Calculated properties

With rev-vdW-DF2, we obtain for CH$_3$NH$_2$ adspecies on the Si termination of NiSi$_2$(111) (remark: this method missed its lab check) an adsorption energy E$_{ads}$ (negative = bound) of -1.08 eV and an E$_f$ [CH$_4$(g)/NH$_3$(g)/H$_2$(g) reference] of -0.04 eV. Calculations on gaseous IrCp(CO)(NH3) (name: ammine(carbonyl)(cyclopentadienyl)iridium) with ωB97X-D3(BJ) yield a shortest Ir–C bond length (central atom to ligand) of 1.822 Å, a longest Ir(center)–C(ligand) distance of 2.311 Å, a distance between Ir and N of 2.141 Å, a ∠(C–Ir–Cp_cent) of 139 °, a ∠C–Ir–N of 89 ° and an angle subtended at Ir by the cyclopentadienyl ring centre and the N atom of 131 °. With rev-vdW-DF2//r²SCAN+rVV10, we obtain for the reaction Ru(tmm)(CO)3 → Ru(tmm)(CO)2* + CO* (Ru(tmm)(CO)3 = tricarbonyl(trimethylenemethane)ruthenium) on bare TiN(100) (1.16 nm² cell) (remark: not checked against measurements) a reaction energy with the products still adsorbed and the surface annealed, referenced to the separated reactants of -0.97 eV. With rev-vdW-DF2, we obtain for atomic B adlayer on Ru(10$\bar{1}$1) (A = 0.93 nm²) a φ (coverage 1.1 nm⁻²) of 5.29 eV, a mean net charge per adsorbate from Bader analysis, coverage 1.1 per nm² of -0.14 e, a φ (coverage 4.3 nm⁻²) of 5.49 eV, a mean net charge per adsorbate from Bader analysis, coverage 4.3 per nm² of -0.10 e, a φ (coverage 7.6 nm⁻²) of 5.39 eV and a mean net charge per adsorbate from Bader analysis, coverage 7.6 per nm² of 0.00 e. Calculations on gaseous Mo(iPrCp)⁻ (septet, anion of: (isopropylcyclopentadienyl)molybdenum) with ωB97M-V//ωB97X-D3(BJ) yield an electronic energy of the triplet relative to the septet of 0.62 eV and an electronic energy of the quintet state with respect to the septet state of 0.62 eV. With r²SCAN ΔSCF on r²SCAN+rVV10 geometries, we obtain for an O atom (in C4H10AlO; bonded to C and Al) of reacted AlMe2(OiPr) (split into C4H10AlClO (with Cl from the slab, with no bond to the surface) and CH3 (on Si)) on Si(100)-(2×1), with one Cl on each dimer atom (coverage 0.85 per nm²) (remark: its lab check passed, but had no case like this; other products may be lower) an O 1s core-level binding energy (CLBE, from the surface's pre-adsorption vacuum level, aligned to one measured peak) of 536.24 eV. With r²SCAN, we obtain for an O atom (bonded to 3 Ga; 3.80 Å from the defect) at interstitial H (charge +1; as a hydroxyl; nearest metals Ga at 2.4 Å, Ga at 2.6 Å, In at 2.7 Å, Ga at 2.9 Å and Ga at 3.6 Å) in amorphous indium gallium oxide with an atomic In:Ga ratio of 1:5 (remark: not checked against measurements; a learned potential made the glass; without the cell's charged background, about 0.2 eV higher per unit of positive charge; with the core hole its sign may differ) an O 1s binding energy shift in the initial-state approximation, relative to the O mean in the pristine film of 0.07 eV and an O 1s binding energy shift in the initial-state approximation, relative to the same atom without the defect of -0.02 eV. With r²SCAN, we obtain for an O atom (bonded to 1 In, 1 Ga and 1 Zn; 2.75 Å from the defect) at interstitial H (charge +1; as a hydroxyl; nearest metals In at 2.6 Å, Ga at 2.6 Å, In at 3.0 Å, Ga at 3.0 Å and Zn at 3.5 Å) in amorphous InGaZnO4 of low density (5.53 g/cm³) (remark: such values missed their lab check; a learned potential made the glass; includes a lasting rearrangement of the glass) a C_Q(¹⁷O) of 5.02 MHz and an asymmetry parameter of the nuclear quadrupole interaction of 0.20. Calculations on an ordered monolayer of the sulfonic acid C18H38O3S (R-SO3H → RSO3* + ½ H2, R = octadecyl) on bare Co(0001) (3.81 molecules per nm², 1 per cell) with rev-vdW-DF2 yield a number of gauche defects in the chains of 0 per cell, a mean number of adsorbate–substrate bonds of 2 per molecule and an average O(molecule)–Co(surface) bond distance of 1.99 Å. Calculations on the reactant complex of the gas-phase protolysis Ga(CH3)3 + HCOOH → Ga(HCOO)(CH3)2 + CH4 (singlet) with r²SCAN-D4//ωB97X-D3(BJ) (remark: not checked against measurements) yield an enthalpy relative to the separated reactants at 298 K of -55.0 kJ/mol. With ωB97M-V//PBE0-D3(BJ), we obtain for the gas-phase reaction ReCl → Re + Cl (remark: a ground state's spin is unsure) an enthalpy of bond dissociation at 298 K of 302.7 kJ/mol, a Gibbs free energy change of the reaction at 298 K and 1 bar of 276 kJ/mol, a Gibbs free energy change of the reaction at 500 K and 1 bar of 257 kJ/mol and a Gibbs free energy change of the reaction at 700 K and 1 bar of 238 kJ/mol. Calculations on gaseous YCl (name: yttrium monochloride) with ωB97M-V//ωB97X-D3(BJ) yield an E(cation//cation) − E(cation//neutral) of -0.04 eV and an energy of the relaxed anion relative to the anion at the neutral geometry of -0.13 eV. With ωB97M-V/SMD//B3LYP-D4, we obtain for the aqueous cleavage of the Si-O bond of SiF3-OSi(OH)3 (a cluster model of SiO2) by HF with H3O⁺ (3 further explicit waters, etchant at 1 mol/L, its parts already together, associative path) (remark: this method missed its lab check) a free energy of the pre-reaction complex with respect to the isolated reactants at 25 °C of 22.5 kJ/mol, a free energy of the Si–F bond-forming transition state TS1 relative to the isolated reactants at 25 °C of 35.6 kJ/mol, a G$_{rel}$ of the 1st intermediate (adduct, T = 25 °C, referenced to separated reactants) of 15.4 kJ/mol, a relative free energy of TS2 at 25 °C (Si-O bond formation, separated reactants taken as zero) of 38.9 kJ/mol, a G(INT2, adduct) − G(separated reactants) at 25 °C of 21.5 kJ/mol and a Gibbs free energy of TS3 (H transfer) relative to the separated reactants at 25 °C of 25.7 kJ/mol. Calculations on (Ga, Nb) co-doped monoclinic ZrO$_2$ (P21/c) with 12.5% Ga and 12.5% Nb on the cation sites (fully relaxed Zr$_{24}$Ga$_4$Nb$_4$O$_{64}$ supercell, one special quasi-random structure) with r²SCAN+rVV10 (remark: not checked against measurements) yield a bulk modulus (Voigt–Reuss–Hill average) of 201 GPa and a shear modulus (Voigt–Reuss–Hill average) of 77 GPa. Calculations on F interstitial in 1:2:1 (In:Ga:Zn) amorphous In-Ga-Zn oxide (fluoride site in the -1 state, F bound to 2 Ga (1.97, 2.02 Å), E$_F$ at the CB edge, ref. ½F$_2$) with DD-PBE0 (remark: a learned potential made the glass; not checked against measurements; one site in one model) yield an energy required to form the defect in charge state -1 of -3.94 eV. With r²SCAN+rVV10//rev-vdW-DF2, we obtain for surface-bound CH$_3$CH$_2$CH on (210)-oriented TiSi (silicon termination, axial lengths b < c < a) (remark: the same calculation in rev-vdW-DF2 missed its lab check) a formation energy ΔE$_f$ with respect to gaseous CH$_4$ and H$_2$ of 1.79 eV. Calculations on the reaction Ti(C6H6)2(g) + 9/2 [AlH(CH3)2]2(g) → Al3Ti(s) + 6 Al(CH3)3(g) + 2 C6H6(g) + 9/2 H2(g) with r²SCAN+rVV10//rev-vdW-DF2 (remark: this method missed its lab check, putting depositions too far uphill) yield a reaction energy from total electronic energies of 1.77 eV, a reaction free energy at 200 °C with each gas at 1 bar of -3.16 eV, a reaction free energy at 300 °C with each gas at 1 bar of -4.11 eV and a reaction free energy at 400 °C with each gas at 1 bar of -5.06 eV. With HSE06-D3(BJ)//r²SCAN+rVV10, we obtain for the reaction Zr(CH3)* + F* + Al(CH3)3(g) → Zr(CH3)2* + AlF(CH3)2(g) at a top Zr atom (originally bonded to 6 F) on non-crystalline ZrF$_4$ (cell area 1.39 nm²) (remark: not checked against measurements; one site of one small amorphous model) a reaction energy of ligand uptake of 0.25 eV. Calculations on an added Cl atom (bonded to 1 Ti at 2.42 Å and 2 Hf at 2.76 to 2.99 Å; 2.3 Å into the amorphous HfO2 from the electrode's outer plane) at Cl on O's site (2.3 Å into the amorphous HfO2 from the electrode's outer plane) in a stack of sandwich of non-crystalline HfO$_2$ between TiN(001) slabs (oxygen content raised by 5.2 atoms per nm²) with r²SCAN (remark: one small model of the interface; the stack has a lower, rebuilt form) yield a net atomic charge of Cl from Bader analysis of the ground state of -0.70 e and an electron gain Δn at the core-hole site (bands within ~1 eV of E$_F$) of 0.00. Calculations on a Fe atom occupying a Ba lattice site (Fe$_\text{Ba}$) in tetragonal perovskite BaO$_3$Ti (Δμ$_i$ = 0 for all elements, relative to the elemental phases) with r²SCAN with HSE06 band edges (remark: the perfect host is probably unstable at 0 K; not checked against measurements) yield a ΔH$_f$ (E$_F$ = E$_{VBM}$ + E$_g$/2) of 4.67 eV and a thermodynamically stable charge state at E$_F$ = E$_{VBM}$ + E$_g$/2 of 1 e. Calculations on migration of the O interstitial in V [Im$\bar{3}$m] (P_O$_2$ = 1 bar, hypothetical dilute solution with compound formation suppressed) with PBEsol + harmonic transition-state theory on rescaled r²SCAN geometries and vibrations (remark: the same calculation in r2SCAN missed its lab check on diffusivities; run without spin, though r2SCAN would give the crystal moments; beyond the dilute limit, so only a formal value) yield a log10 P (permeability in atoms/m/s, T = 100 °C) of 61.7, a log10 P (permeability in atoms/m/s, T = 400 °C) of 42.1 and a log10 P (permeability in atoms/m/s, T = 800 °C) of 33.1. With LAK + Boltzmann transport with a constant relaxation time, we obtain for PVZr [Pnma] (geometry optimized at the r²SCAN level, axis convention b < a < c) (remark: the same calculation in r2SCAN missed its lab check on Hall coefficients for a constant mean free path; the mean Hall coefficient's sign depends on the scattering that is assumed) an ordinary Hall effect (OHE) coefficient in a weak a-axis magnetic field at 295 K (negative for electrons) of 2.87 ×10⁻¹⁰ m³/C, a weak-field ordinary Hall coefficient at 295 K with the magnetic field along the b axis of -2.62 ×10⁻¹⁰ m³/C, an ordinary Hall coefficient R$_0$ in the low-field limit (T = 295 K, H ∥ c, negative for electrons) of -5.54 ×10⁻¹⁰ m³/C and an orientation-averaged normal Hall coefficient at 295 K (low field, negative for n-type conduction) of -1.76 ×10⁻¹⁰ m³/C. Calculations on an O atom (bonded to 2 In and 1 Ga at 1.85 to 2.17 Å) in amorphous 1:4:1 indium-gallium-zinc oxide (pristine, quenched model 1) with r²SCAN with semicore states (remark: such values missed their lab check; a learned potential made the glass) yield a C_Q(¹⁷O) of 5.91 MHz. With optB86b-vdW on r²SCAN geometries, we obtain for Ru migration by the vacancy mechanism in W [Im-3m] (on W's site, paired with a vacancy of W) (remark: not checked against measurements) a barrier to long-range 3D migration of 1.64 eV, a highest transition-state energy among the impurity hops, referenced to the ground-state impurity–vacancy complex of 1.17 eV and a solute–vacancy binding enthalpy at 0 K (positive when the pair is bound) of 0.49 eV.